DFT results

At the HSE06 level, a Li substitutional on Nb (Li_Nb) in Nb6Mg3O11 (P-3m1) (on 1 of 12 sublattice sites) shows a calculated electronic gap between occupied and empty levels of 0.000 eV.

According to optPBE-vdW, ordered W0.5Mo0.5S0.25Te1.75 (P3m1) has a calculated electronic gap between occupied and empty levels of 0.117 eV.

According to HSE06, a neutral missing O atom (v_O) (2-fold site) in Mo2BaK2O8 (R-3m) (26-site supercell) has a calculated electronic gap between occupied and empty levels of 2.920 eV.

According to LDA, neutral antisite Se on the Cd sublattice (Se_Cd) in SnCdPb2Se4 (P2/m) (32-site supercell) has a calculated electronic gap between occupied and empty levels of 0.000 eV.

At the HSE12s+SOC level, W3MoS5Te3 (P3m1) shows a calculated electronic gap between occupied and empty levels of 0.033 eV.

At the rVV10 level, a neutral Hf interstitial in Hf2Sn2S5Se3 (P3m1) (48-atom cell) shows a calculated electronic gap between occupied and empty levels of 0.000 eV.

According to r²SCAN+rVV10, CuBaSb (P6_3/mmc) has a calculated electronic gap between occupied and empty levels of 0.000 eV.

At the HSE06 level, a neutral missing F atom (v_F) (2-fold site) in Bi2FeF8 (C2/m) (33-site supercell) shows a calculated electronic gap between occupied and empty levels of 1.295 eV, a total spin moment ms of the cell of 11 Bohr magnetons and a maximum spin magnetic moment on a single atom of 3.561 Bohr magnetons.

According to r2SCAN, O substituting for F in Li2TiF6 (P-31m) (2.78% O) has a calculated electronic gap between occupied and empty levels of 2.276 eV.

According to PBEsol, neutral antisite Se on the Ga sublattice (Se_Ga) in GaYSe2 (R-3m) (28-site supercell) has a calculated electronic gap between occupied and empty levels of 0.000 eV.

At the SOGGA level, a P substitutional on O (P_O) in TaFeSr2O6 (Fm-3m) (on 1 of 24 sublattice sites) (remark: not the ground state; doubtful: the moment doesn't fit the electron count, so bands are partly filled on this k-mesh) shows a calculated electronic gap between occupied and empty levels of 0.000 eV.

At the TM level, a neutral Ga vacancy (site 6 of 7) in Ga7P3As3Sb (Cm) (42-atom cell) shows a calculated electronic gap between occupied and empty levels of 0.000 eV.